First-principles data

## GaMgSc2C (P4/mmm)
r2SCAN results
bulk modulus: 95 GPa